Calculated properties

Calculations on gaseous Hf(MeCp)(OEt)3 with PBE0-D3(BJ) yield a shortest center-to-ligand Hf-C distance of 2.507 Å, a longest Hf-C bond length, centre to ligand of 2.533 Å, a r(Hf-O) between the central atom and the ligand of 1.927 Å, an intrinsic atomic orbital (IAO) charge of the central Hf atom of 1.48 e and a QTAIM atomic charge q(Hf) at the central atom of 2.55 e.

Calculations on the point defect B(Mg) in B1 MgO (charge +1, atom: Mg with 6 O at 2.00 to 2.17 Å and 1 B at 2.44 Å, 2.4 Å from the defect) with r2SCAN ΔSCF (remark: such values missed their lab check, which had only other elements; the frozen core may make Mg's shifts 10 to 20% too large) yield a change in magnesium 2p binding energy from its perfect-crystal value of 0.78 eV, a Mg 2p initial-state CLS vs. defect-free bulk of 0.80 eV and a screening contribution to the Mg 2p binding-energy shift with respect to the pristine crystal of -0.02 eV.

Calculations on HfCl4 adsorbed on a full inhibitor layer of bis(dimethylamino)dimethylsilane (bound by SiMe2(NMe2)2 + H* → SiC4H12N* + C2H7N; 2.0 per nm²), less one molecule per cell, on a-TiO2 (4.1 OH/nm²) (1.46 nm² cell, gas at 10 Pa) with transition-state theory on optB88-vdW//r2SCAN+rVV10 (remark: not checked against measurements; one patch of a glass that a learned potential made; with estimated vibrations) yield a log10(θ) at adsorption-desorption equilibrium for the intact molecule, 250 °C, reactions ignored of 0.0.

Calculations on the reaction [C2H3O2]* + Mo(C6H6)2 → [C2H3O2]Mo(C6H6)* + C6H6 at a full inhibitor layer of acetic acid (bound by AcOH + NH2* → C2H3O2* + NH3; 4.3 per nm²), less one molecule per cell, on amorphous Si3N4, surface groups: 4.3 NH2/nm² + 4.3 NH/nm² (1.16 nm² cell, gas at 10 Pa) with transition-state theory on ωB97M-V//r2SCAN+rVV10 (remark: not checked against measurements; a structure isn't fully relaxed; from a constrained structure, not a true saddle; its edge-sharing tetrahedra may be unusually reactive; one patch of a glass that a learned potential made; the separated products may be too high; the slab has a lower form; the true top may be higher; with estimated vibrations) yield a log10 of the site-normalised net rate (s⁻¹) at 150 °C, parallel reactions not considered of 1.0, a log10 of the site-normalised net rate (s⁻¹) at 250 °C, parallel reactions not considered of 0.8 and a log10 of the site-normalised net rate (s⁻¹) at 350 °C, parallel reactions not considered of 0.6.

With transition-state theory on optB88-vdW//r2SCAN+rVV10, we obtain for the reaction [C4H11O2Si]* + Ru(tmm)(CO)3 → [C4H11O2Si]Ru(tmm)(CO)2* + CO (Ru(tmm)(CO)3 = tricarbonyl(trimethylenemethane)ruthenium) at a full inhibitor layer of butyltrihydroxysilane (bound by Si(nBu)(OH)3 + H* → SiC4H11O2* + H2O; 2.8 per nm²) on a-SiO2 (4.1 OH/nm²) (1.45 nm² cell, gas at 10 Pa) (remark: not checked against measurements; an unconfirmed saddle; one patch of a glass that a learned potential made; the separated products may be too high; the slab has a lower form; with estimated vibrations) a log10 of the site-normalised net rate (s⁻¹) at 150 °C, parallel reactions not considered of -10.2, a log10 of the site-normalised net rate (s⁻¹) at 250 °C, parallel reactions not considered of -8.6 and a log10 of the site-normalised net rate (s⁻¹) at 350 °C, parallel reactions not considered of -7.5.

With DFT-r2SCAN, we obtain for ZnO:Se (wurtzite, 2.08% of anion sites substituted) (stress-free, Zn48O47Se cell) (remark: not checked against measurements) a static dielectric constant perpendicular to c at fixed strain of 8.99 and a static dielectric constant along c at fixed strain of 9.89.

With optB88-vdW//rev-vdW-DF2, we obtain for CH3CH(C)NCHCNCCH on Ni(111) (remark: the same calculation in rev-vdW-DF2 missed its lab check) a formation energy referenced to gas-phase CH4, NH3 and H2 of 9.33 eV.

With r2SCAN-D4//ωB97X-D3(BJ), we obtain for the gas-phase dissociative electron attachment e⁻ + SnF2(NH2)2 → SnF2(NH2) + NH2⁻ (remark: not checked against measurements) a 0 K thermochemical threshold energy of 2.23 eV.

Calculations on the V(Si)-Mg(Si) associate in 4H-SiC (No. 186) (4H polytype, charge +1, spin 3/2, on the quasi-cubic site of Si and the quasi-cubic site of Si, about C1 symmetry, nucleus: Si with 4 C at 1.86 to 1.88 Å, 1.86 Å from the atom with the most spin) with DFT-HSE06 (remark: a state with opposed spins is lower; the ground state is unsure; the isotropic part lacks core polarization) yield a smallest-magnitude principal value of the ²⁹Si hyperfine tensor of 9.43 MHz, a ²⁹Si hyperfine parameter A2 (principal values ordered by magnitude) of 10.3 MHz and a largest-magnitude principal component of A(²⁹Si) of 11.3 MHz.

With transition-state theory on r2SCAN+rVV10, we obtain for the reaction Ta-O + H2O → Ta-OH + H-O of one molecule with one Ta-O bond in amorphous-phase Ta2O5 (at one 1.81 Å bond picked as typical, with the attacked Ta bonded to 5 O, and the leaving O to 2 Ta at an angle of 141° to the bond) (remark: not checked against measurements; a learned potential made the glass; other bonds change too; includes the molecule's move from another atom, where it may react more easily; the attacked bond doesn't fully break; no tunnelling or back reaction) a log₁₀(k0/s⁻¹) at 25 °C, with the zero-point term absorbed into the prefactor k0 of 14.8, a log₁₀(k0/s⁻¹) at 400 °C, with the zero-point term absorbed into the prefactor k0 of 14.0 and a log₁₀(k0/s⁻¹) at 900 °C, with the zero-point term absorbed into the prefactor k0 of 13.8.

Calculations on thermal ALD of IrSi on Si-terminated IrSi(011) (axes b < a < c) from Ir(acac)3, then SiH4, then H2 (doses: 10 Pa for 2 s then 100 Pa for 10 s then 100 Pa for 10 s, with 5 s purges, acac: acetylacetonate) with a mean-field microkinetic model on r2SCAN+rVV10//rev-vdW-DF2 (worse than guessing on published processes) (remark: this model missed its lab check; growth from the precursor alone may be false; the model has no sink for the precursor's carbon, so any that stays limits growth; unlimited, CVD-like growth from an endless supply of gas, off the film's composition, with solid C favoured) yield a net growth per cycle (GPC) of Ir at 400 °C of 5.5 atoms/nm² and a net growth per cycle (GPC) of Si at 400 °C of 9.1 atoms/nm².

Calculations on the recoil ejection of Cl from the surface of chlorinated monoclinic HfO2(-111), with 2.3 terminal Cl and 6.9 bridging Cl per nm² (kick 25° from the outward normal at a random open azimuth to the Cl atom, which has 1 Cl-Hf bond to the surface and is outermost, 1.31 nm² cell at 0 K) with RPBE on r2SCAN geometries (remark: not checked against measurements) yield a rigid dissociation energy for loss of neutral Cl (no atoms relaxed) of 4.73 eV.

Calculations on an isolated neutral Al–In atom pair (lowest electronic state found, relative to the separate atoms) with scalar-relativistic CCSD(T) (remark: not checked against measurements) yield an interaction energy at a separation of 0.2 Å of 11317.5 eV, an interaction energy at a separation of 0.25 Å of 6962.8 eV, an interaction energy at a separation of 0.3 Å of 4618.4 eV, an interaction energy at a separation of 0.35 Å of 3220.0 eV, an interaction energy at a separation of 0.4 Å of 2277.9 eV and an interaction energy at a separation of 0.45 Å of 1635.1 eV.

Calculations on the first transition state (TS1) in the aqueous reaction of F⁻ with Si(OSiH3)2(OH)-OSiH3 (SiO2 model cluster, Si-O scission) (3 further explicit waters, etchant at 1 mol/L, associative path; at this point: Si-F forms) with ωB97M-V/SMD//B3LYP-D4 yield a WBI of the Si–O bond to the leaving group of 0.69, an IAO atomic charge at the Si centre of 1.90 e, an IAO charge on the leaving O of -1.01 e and a Wiberg bond index of the forming Si–F bond of 0.24.

Calculations on an isolated pair of neutral K and I atoms (lowest electronic state found, relative to the separate atoms) with scalar-relativistic LDA (remark: not checked against measurements) yield an interaction energy at a separation of 0.25 Å of 10333.8 eV, an interaction energy at a separation of 0.3 Å of 6774.5 eV, an interaction energy at a separation of 0.35 Å of 4567.7 eV, an interaction energy at a separation of 0.4 Å of 3209.2 eV, an interaction energy at a separation of 0.45 Å of 2336.9 eV and an interaction energy at a separation of 0.5 Å of 1754.8 eV.

With rev-vdW-DF2, we obtain for an ordered monolayer of the thiol C12H23F3S (R-SH → RS* + H*, R = 12,12,12-trifluorododecyl, H* on a surface anion) on clean α-Al2O3(0001) surface (remark: not checked against measurements; a small difference, which magnifies errors) a ΔE_rxn per additional molecule for a coverage change from 2.56 to 3.41 nm⁻² (exothermic if negative) of -2.5 eV.

Calculations on Si impurity replacing Hf at the 180° DW on (100) in the polar o-phase (Pca2_1) of HfO2 (with the tetragonal pattern kept and the polar layers in register, charge 0, defect at (0.5, 0, 0.5) of the non-polar parent's cell, one defect per 51 Å² of wall, wall moving with oxygen staying in its cation tetrahedron) with PBEsol on r2SCAN+rVV10 geometries (remark: not checked against measurements; depends on the cell's width) yield a domain-wall motion barrier without the defect, for the same wall area of 0.321 eV.

With DFT-r2SCAN, we obtain for a Zn atom (bonded to 4 O; 2.55 Å from the defect) at interstitial H (charge -1; as a hydroxyl; nearest metals Zn at 2.5 Å, In at 2.5 Å, Zn at 2.6 Å, Zn at 2.6 Å and In at 2.7 Å) in amorphous In-Ga-Zn oxide (In:Ga:Zn = 1:1:4) (remark: such values missed their lab check; a learned potential made the glass; it may ionize in a larger cell; metals trap two of the electrons, and in HSE06 such forms are almost never as stable as charge +1; includes a lasting rearrangement of the glass) a ⁶⁷Zn C_Q of 14.2 MHz and a quadrupolar asymmetry of 0.79.

Calculations on a substrate-free ZrO2 film 8 cation layers thick, cut parallel to the (100) plane of the tetragonal P42/nmc crystal (indexed on a 3.6 × 3.6 × 5.2 Å cell, at +3% biaxial strain, bare) with r2SCAN+rVV10 (remark: not checked against measurements) yield a bulk stress σxx at the same strain (x along the 5.36 Å in-plane cell edge, tension positive) of 7.76 GPa, a bulk in-plane stress normal to the 5.36 Å cell axis at the film's strain (negative if compressive) of 6.68 GPa and a σ12 magnitude for bulk material strained to match the film (axis 1 along the 5.36 Å cell edge, axis 2 in-plane) of 0.03 GPa.

With harmonic transition-state theory on RPBE//rev-vdW-DF2, we obtain for cleavage of hydrogen from surface-bound SiH2CH2CHCH2, with SiHCH2CHCH2 and H both staying adsorbed, on CoSi2(111) terminated by silicon a log10 of the forward rate constant in s⁻¹ at 200 °C of 10.4, a log10 of the forward rate constant in s⁻¹ at 300 °C of 10.8, a log10 of the forward rate constant in s⁻¹ at 400 °C of 11.1 and a log10 of the reverse reaction rate per site in s⁻¹ at unit coverages and 300 °C of 8.4.

With r2SCAN on HSE06 geometries, we obtain for the point defect V(P) in zinc-blende GaP (charge 0, spin 1/2, about Cs symmetry, nucleus: P with 4 Ga at 2.35 to 2.38 Å, 4.57 Å from the atom with the most spin, mean of 2 alike) (remark: this charge is never the stable one) a site spin magnetisation (Voronoi-cell integration) of 0.041 electrons.

With HSE06 + Boltzmann transport with a constant mean free path, we obtain for Sc2BC2 (I4/mmm) (r2SCAN structure) (remark: not checked against measurements) a transverse orbital magnetoresistance Δρ/ρ at Bλ = 100 T nm (averaged over three axes) of 0.34 %, a transverse orbital magnetoresistance Δρ/ρ at Bλ = 1000 T nm (averaged over three axes) of 13 %, a longitudinal orbital MR ratio [ρ(B) − ρ(0)]/ρ(0) at Bℓ = 100 T nm, three-axis mean of 0.17 % and a longitudinal orbital MR ratio [ρ(B) − ρ(0)]/ρ(0) at Bℓ = 1000 T nm, three-axis mean of 8.5 %.

Calculations on the AlH(CH3)Cl adsorbate on the Al/Co-terminated CoAl(110) facet with r2SCAN+rVV10//rev-vdW-DF2 (remark: the same calculation in rev-vdW-DF2 missed its lab check on binding energies; some starts fell apart, so it may be short-lived; the slab's lower magnetic state isn't used) yield a harmonic ΔG_ads at 200 °C, 10 Pa of -1.73 eV, a harmonic ΔG_ads at 300 °C, 10 Pa of -1.47 eV and a harmonic ΔG_ads at 400 °C, 10 Pa of -1.21 eV.

With HSE06 at r2SCAN's lattice, we obtain for interstitial H in Si2N2O (Cmc21) (charge +1, C1 symmetry) a H-N bond distance at the defect site of 1.033 Å and a H...O separation between the hydrogen of the defect and the closest acceptor it points towards of 2.398 Å.

Calculations on one Al atom on free-standing monolayer 1T-PtSe2 with two Se vacancies, one in each face and as close as they can be with RPBE on r2SCAN+rVV10 geometries (remark: not checked against measurements; leaving the opening costs more) yield a permeation barrier across the sheet, referenced to the landing site of 0.73 eV.

Calculations on hexagonal ZrPtGa (No. 189) (r2SCAN structure) with DFT-PBEsol yield a ballistic conductance per unit area across the (0001) plane of 0.528 ×10¹⁵ S/m², a ballistic conductance per unit area across the (10-10) plane of 0.0722 ×10¹⁵ S/m², a ballistic conductance per unit area across the (11-20) plane of 0.0717 ×10¹⁵ S/m² and a ballistic conductance per unit area across the (10-11) plane of 0.456 ×10¹⁵ S/m².

Calculations on gaseous S3 (name: trisulfur) with ωB97M-V//ωB97X-D3(BJ) yield an E(cation//rearranged cation) − E(cation//neutral) of -0.69 eV and a negative-ion energy change on relaxing from the neutral's geometry of -0.16 eV.

With DFT (LDA), we obtain for polar orthorhombic (Pca21) HfO2 with uncompensated vacancies on 6.25% of the O sites (stress-free, Hf32O60 cell) (remark: not checked against measurements) an a lattice parameter of 5.187 Å, a b lattice parameter of 4.969 Å and a lattice constant c of 4.950 Å.

With rev-vdW-DF2, we obtain for crystalline Pb(acac)2 (molecular crystal, space group P21/c, 4 formula units per primitive cell) (remark: this method missed its lab check on differences between like compounds; this functional's sublimation energies depend on the pseudopotentials) a static-lattice sublimation energy of 126.0 kJ/mol, an enthalpy of sublimation at 298 K of 121.6 kJ/mol, an E(unrelaxed isolated molecule) − E(crystal per molecule) of 166.8 kJ/mol and a conformational energy change from the in-crystal to the relaxed gas-phase geometry of -40.8 kJ/mol.

Calculations on the gas-phase dissociative ionization e⁻ + CF3CH2OH → CF3 + CH2OH⁺ + 2 e⁻ (parent molecule: 2,2,2-trifluoroethanol) with CCSD(T)//ωB97X-D3(BJ) yield a 0 K thermochemical threshold energy of 11.62 eV.

Calculations on an O atom (neighbours Ga at 1.83 Å (which has 4 O), In at 2.06 Å (5 O), Zn at 2.19 Å (5 O)) in amorphous In-Ga-Zn oxide (In:Ga:Zn = 1:2:1) (defect-free, quenched sample 2, 1 eV broadening, energy scale calibrated to ZnO's measured peak) with r2SCAN with a full core hole (remark: such values missed their lab check; a learned potential made the glass) yield an oxygen K-edge photoabsorption onset (defined by σ reaching 0.25 Mb) of 531.14 eV, an O K-edge XAS centroid (528–548 eV) of 538.42 eV, an oxygen K-edge absorption peak energy (1st of 4 peaks) of 533.4 eV, an energy of the 2nd of 4 maxima in the oxygen K-edge X-ray absorption spectrum of 536.3 eV, an O K-edge XAS peak energy E_peak (3rd of 4) of 538.6 eV and an E_peak (O K-edge XAS, peak 4 of 4) of 542.2 eV.

With PBE0-D3(BJ) on r2SCAN+rVV10 geometries, we obtain for the reaction Si-H + NH3 → Si-NH2 + H2 of one molecule with one Si-H bond in a-SiCN:H with 21 at.% H (modeled as Si46N32C26H28) (at one 1.49 Å bond picked for a low product, with the attacked Si bonded to 1 H, 2 N and 1 C, and the leaving H to 1 Si) (remark: not checked against measurements; the glass is a bond-switching model; this glass's gap and easiest reactions may be those of defects) an energy of the pre-reaction complex relative to the gas-phase molecule and the bare glass of -0.44 eV.